{"compound": "perovskite PbZrO3", "system": "stress-free, space group R3c, pseudocubic axes a ≤ b ≤ c", "method": "r2SCAN+rVV10", "remark": "not checked against measurements; the cell is polar, so this may be a frozen ferroelectric's response", "ionic polarization calculated from formal charges [μC cm⁻²]": 42.4}
{"compound": "perovskite CaTiO3 with 2 Y for Ti and 1 O vacancy in 8 formula units", "system": "lowest arrangement found, stress-free, space group P1, pseudocubic axes a ≤ b ≤ c", "method": "DFT (LDA)", "remark": "not checked against measurements; the cell is polar, so this may be a frozen ferroelectric's response; includes local shifts around the defects", "ionic polarization calculated from formal charges [μC cm⁻²]": 20.2}
{"compound": "rutile TiO2", "system": "(110) film strained 25% of the way to the lattice of SnO2, space group Ima2, the ideal rutile cell's axes a ≤ b", "method": "DFT (LDA)", "remark": "not checked against measurements; functionals disagree on whether it's polar; the cell is polar, so this may be a frozen ferroelectric's response; its symmetry isn't settled; undoped rutile TiO2 comes out much too soft", "ionic polarization calculated from formal charges [μC cm⁻²]": 7.9}
{"compound": "Ca-doped BaTiO3 perovskite (1 Ca replacing Ba per 8 f.u.)", "system": "R3m, cell relaxed at zero pressure, pseudocubic frame with a ≤ b ≤ c", "method": "r2SCAN+rVV10", "remark": "not checked against measurements; functionals give different space groups; the cell is polar, so this may be a frozen ferroelectric's response; includes local shifts around the defects", "ionic polarization calculated from formal charges [μC cm⁻²]": 24.4}
{"compound": "SrTiO3 (perovskite, 8 f.u. cell, 1 Ta in place of Ti, 1 N in place of O)", "system": "lowest-energy configuration found, zero stress, space group P1, pseudocubic axes with a ≤ b ≤ c", "method": "r2SCAN+rVV10", "remark": "not checked against measurements; the cell is polar, so this may be a frozen ferroelectric's response; omits the quantum motion that keeps real SrTiO3 non-polar; includes local shifts around the defects", "ionic polarization calculated from formal charges [μC cm⁻²]": 11.5}
{"compound": "perovskite PbTiO3", "system": "(001) film at +2% biaxial strain, space group Amm2, pseudocubic axes a ≤ b", "method": "DFT (LDA)", "remark": "not checked against measurements; the cell is polar, so this may be a frozen ferroelectric's response", "ionic polarization calculated from formal charges [μC cm⁻²]": 49.9}
{"compound": "rutile TiO2 with 1 Mg for Ti and 1 O vacancy in 12 formula units", "system": "lowest arrangement found, stress-free, space group Pm, the ideal rutile cell's axes a ≤ b", "method": "r2SCAN+rVV10", "remark": "not checked against measurements; the cell is polar, so this may be a frozen ferroelectric's response; undoped rutile TiO2 comes out much too soft; includes local shifts around the defects", "ionic polarization calculated from formal charges [μC cm⁻²]": 10.7}
{"compound": "Sn-doped BaTiO3 perovskite (2 Sn replacing Ti per 8 f.u.)", "system": "monoclinic Cm, one special quasirandom structure, stress-free, pseudocubic axes a ≤ b ≤ c", "method": "DFT (LDA)", "remark": "not checked against measurements; the cell is polar, so this may be a frozen ferroelectric's response; includes local shifts around the defects", "ionic polarization calculated from formal charges [μC cm⁻²]": 15.3}
{"compound": "anatase-type TiO2 with Ti-site co-doping by 1 Lu and 1 Ta per 8 formula units", "system": "lowest in energy of the arrangements tried, cell shape and volume relaxed, space group P2, parent anatase cell axes with a ≤ b", "method": "DFT-PBEsol", "remark": "not checked against measurements; functionals disagree on whether it's polar; the cell is polar, so this may be a frozen ferroelectric's response; includes local shifts around the defects", "ionic polarization calculated from formal charges [μC cm⁻²]": 3.6}
{"compound": "anatase TiO2:Mg (1 Mg replacing Ti, 1 O vacancy, 16-formula-unit cell)", "system": "most stable configuration found, fully relaxed, Pm symmetry, ideal anatase axes, a ≤ b", "method": "r2SCAN+rVV10", "remark": "not checked against measurements; the cell is polar, so this may be a frozen ferroelectric's response; includes local shifts around the defects", "ionic polarization calculated from formal charges [μC cm⁻²]": 1.4}
{"compound": "BiScO3 (perovskite)", "system": "R3c, cell relaxed at zero pressure, pseudocubic frame with a ≤ b ≤ c", "method": "DFT-PBEsol", "remark": "not checked against measurements; the cell is polar, so this may be a frozen ferroelectric's response", "ionic polarization calculated from formal charges [μC cm⁻²]": 71.8}
{"compound": "RP-phase Sr3Zr2O7", "system": "(001) film at +2% biaxial strain, space group Cmc21, the ideal Ruddlesden-Popper cell's axes a ≤ b", "method": "DFT-PBEsol", "remark": "not checked against measurements; the cell is polar, so this may be a frozen ferroelectric's response", "ionic polarization calculated from formal charges [μC cm⁻²]": 9.1}
{"compound": "KNbO3 (perovskite)", "system": "(001) epilayer with -3% biaxial strain, sp. gr. P4mm, pseudocubic a ≤ b", "method": "DFT-PBEsol", "remark": "not checked against measurements; the cell is polar, so this may be a frozen ferroelectric's response", "ionic polarization calculated from formal charges [μC cm⁻²]": 37.0}
{"compound": "TiO2:Al,F (rutile, 1 Al_Ti + 1 F_O in 8 f.u.)", "system": "lowest-energy configuration found, (101) film coherently strained to SnO2, space group P1, ideal rutile axes", "method": "r2SCAN+rVV10", "remark": "not checked against measurements; for one orientation of the dopants; the cell is polar, so this may be a frozen ferroelectric's response; undoped rutile TiO2 comes out much too soft; includes local shifts around the defects", "ionic polarization calculated from formal charges [μC cm⁻²]": 22.6}
{"compound": "rutile TiO2 with 1 Ti replaced by Zr in a supercell of 8 formula units", "system": "fully strained epitaxial (110) film on IrO2, monoclinic Cm phase, ideal rutile axes, a ≤ b", "method": "DFT-PBEsol", "remark": "not checked against measurements; for one orientation of the dopants; the cell is polar, so this may be a frozen ferroelectric's response; its symmetry isn't settled; undoped rutile TiO2 comes out much too soft; includes local shifts around the defects", "ionic polarization calculated from formal charges [μC cm⁻²]": 31.6}
{"compound": "Hf-doped SrTiO3 perovskite (1 Hf replacing Ti per 4 f.u.)", "system": "stress-free, space group P1, pseudocubic axes a ≤ b ≤ c", "method": "r2SCAN+rVV10", "remark": "not checked against measurements; the cell is polar, so this may be a frozen ferroelectric's response; its symmetry isn't settled; omits the quantum motion that keeps real SrTiO3 non-polar; includes local shifts around the defects", "ionic polarization calculated from formal charges [μC cm⁻²]": 9.8}
{"compound": "perovskite SrTiO3 with 4 Ba for Sr in 8 formula units", "system": "one quasi-random cell, (001) film at -2% biaxial strain, space group P42mc, pseudocubic axes a ≤ b", "method": "r2SCAN+rVV10", "remark": "not checked against measurements; for one orientation of the dopants; the cell is polar, so this may be a frozen ferroelectric's response; omits the quantum motion that keeps real SrTiO3 non-polar; includes local shifts around the defects", "ionic polarization calculated from formal charges [μC cm⁻²]": 25.7}
{"compound": "perovskite-type SrTiO3 with 2 Gd and 1 vacancy, both on the Sr sublattice, per 4 formula units", "system": "lowest in energy of the configurations tested, no applied stress, space group Pm, referred to pseudocubic axes a ≤ b ≤ c", "method": "r2SCAN+rVV10", "remark": "not checked against measurements; the cell is polar, so this may be a frozen ferroelectric's response; omits the quantum motion that keeps real SrTiO3 non-polar; includes local shifts around the defects", "ionic polarization calculated from formal charges [μC cm⁻²]": 28.4}
{"compound": "SrTiO3 (perovskite, 4 f.u. cell, 1 Ta in place of Ti, 1 N in place of O)", "system": "lowest-energy configuration found, zero stress, space group P4, pseudocubic axes with a ≤ b ≤ c", "method": "r2SCAN+rVV10", "remark": "not checked against measurements; the cell is polar, so this may be a frozen ferroelectric's response; omits the quantum motion that keeps real SrTiO3 non-polar; includes local shifts around the defects", "ionic polarization calculated from formal charges [μC cm⁻²]": 9.1}
{"compound": "CaTiO3 perovskite with 2 Nb on Ti sites and 1 calcium vacancy per 8 f.u.", "system": "lowest-energy configuration found, zero stress, space group P1, pseudocubic axes with a ≤ b ≤ c", "method": "DFT (LDA)", "remark": "not checked against measurements; the cell is polar, so this may be a frozen ferroelectric's response; includes local shifts around the defects", "ionic polarization calculated from formal charges [μC cm⁻²]": 12.6}
{"compound": "perovskite SrTiO3 with 1 Ba for Sr in 8 formula units", "system": "stress-free, space group P1, pseudocubic axes a ≤ b ≤ c", "method": "DFT (LDA)", "remark": "not checked against measurements; functionals disagree on how polar it is; the cell is polar, so this may be a frozen ferroelectric's response; omits the quantum motion that keeps real SrTiO3 non-polar; includes local shifts around the defects", "ionic polarization calculated from formal charges [μC cm⁻²]": 4.1}
{"compound": "anatase-type TiO2 with Ti-site co-doping by 1 Y and 1 Ta per 8 formula units", "system": "lowest in energy of the arrangements tried, cell shape and volume relaxed, space group P1, parent anatase cell axes with a ≤ b", "method": "DFT (LDA)", "remark": "not checked against measurements; the cell is polar, so this may be a frozen ferroelectric's response; includes local shifts around the defects", "ionic polarization calculated from formal charges [μC cm⁻²]": 4.9}
{"compound": "rutile TiO2 with 1 S for O in 8 formula units", "system": "stress-free, space group Cm, the ideal rutile cell's axes a ≤ b", "method": "DFT (LDA)", "remark": "not checked against measurements; the cell is polar, so this may be a frozen ferroelectric's response; undoped rutile TiO2 comes out much too soft; includes local shifts around the defects", "ionic polarization calculated from formal charges [μC cm⁻²]": 23.7}
{"compound": "indium- and vanadium-doped TiO2 anatase (1 In and 1 V in place of titanium in 8 formula units)", "system": "lowest arrangement found, stress-free, space group Cmm2, the ideal anatase cell's axes a ≤ b", "method": "DFT (LDA)", "remark": "not checked against measurements; the cell is polar, so this may be a frozen ferroelectric's response; includes local shifts around the defects", "ionic polarization calculated from formal charges [μC cm⁻²]": 9.1}
{"compound": "(111)-stacked superlattice of perovskite-structured SrTiO3 and BaTiO3", "system": "period of 1 + 3 cation planes, relaxed to zero stress, R3m, pseudocubic frame with a ≤ b ≤ c", "method": "DFT (LDA)", "remark": "not checked against measurements; the cell is polar, so this may be a frozen ferroelectric's response; omits the quantum motion that keeps real SrTiO3 non-polar", "ionic polarization calculated from formal charges [μC cm⁻²]": 15.1}
{"compound": "a (100) superlattice of rutile TiO2 and ZrO2", "system": "1 and 3 cation planes in turn, stress-free, space group P2, the ideal rutile cell's axes", "method": "DFT (LDA)", "remark": "not checked against measurements; the cell is polar, so this may be a frozen ferroelectric's response; undoped rutile TiO2 comes out much too soft", "ionic polarization calculated from formal charges [μC cm⁻²]": 13.1}
{"compound": "KTaO3 (perovskite)", "system": "(001) epilayer with -3% biaxial strain, sp. gr. P4mm, pseudocubic a ≤ b", "method": "r2SCAN+rVV10", "remark": "not checked against measurements; functionals give different space groups; the soft mode is very sensitive to the pseudopotentials", "ionic polarization calculated from formal charges [μC cm⁻²]": 27.9}
{"compound": "TiO2 (rutile)", "system": "(110) film at +2% biaxial strain, space group Ima2, the ideal rutile cell's axes a ≤ b", "method": "DFT (LDA)", "remark": "not checked against measurements; functionals disagree on how polar it is; the cell is polar, so this may be a frozen ferroelectric's response; undoped rutile TiO2 comes out much too soft", "ionic polarization calculated from formal charges [μC cm⁻²]": 3.0}
{"compound": "rutile TiO2 with 2 Al for Ti and 1 O vacancy in 16 formula units", "system": "lowest arrangement found, (001) film at -2% biaxial strain, space group Fmm2, the ideal rutile cell's axes a ≤ b", "method": "r2SCAN+rVV10", "remark": "not checked against measurements; the rutile cell can't hold a distortion that may lower it; functionals disagree on whether it's polar; the cell is polar, so this may be a frozen ferroelectric's response; undoped rutile TiO2 comes out much too soft; includes local shifts around the defects", "ionic polarization calculated from formal charges [μC cm⁻²]": 7.4}
{"compound": "C-doped SrTiO3 perovskite (1 C replacing Ti per 4 f.u.)", "system": "stress-free, space group P1, pseudocubic axes a ≤ b ≤ c", "method": "DFT (LDA)", "remark": "not checked against measurements; the cell is polar, so this may be a frozen ferroelectric's response; omits the quantum motion that keeps real SrTiO3 non-polar; includes local shifts around the defects", "ionic polarization calculated from formal charges [μC cm⁻²]": 54.7}
{"compound": "anatase TiO2:Dy (2 Dy replacing Ti, 1 O vacancy, 12-formula-unit cell)", "system": "lowest in energy of the arrangements tried, cell shape and volume relaxed, space group P1, parent anatase cell axes with a ≤ b", "method": "DFT-PBEsol", "remark": "not checked against measurements; the anatase cell is partly reconstructed; the cell is polar, so this may be a frozen ferroelectric's response; includes local shifts around the defects", "ionic polarization calculated from formal charges [μC cm⁻²]": 23.0}
{"compound": "perovskite SrTiO3 with 1 Zr for Ti in 4 formula units", "system": "(001) film at -3% biaxial strain, space group P4, pseudocubic axes a ≤ b", "method": "r2SCAN+rVV10", "remark": "not checked against measurements; for one orientation of the dopants; the cell is polar, so this may be a frozen ferroelectric's response; omits the quantum motion that keeps real SrTiO3 non-polar; includes local shifts around the defects", "ionic polarization calculated from formal charges [μC cm⁻²]": 14.0}